| Crystal | Case | Functional | Remark | ¹⁷O quadrupolar coupling constant C_Q [MHz] |
|---|---|---|---|---|
| a-InGaZnO4 (low density, 4.75 g/cc) | O atom (bonded to 1 Ga and 2 Zn at 1.85 to 2.01 Å), quenched, defect-free, sample ID 8 | LAK on r²SCAN geometries | such values missed their lab check; a learned potential made the glass | 4.83 |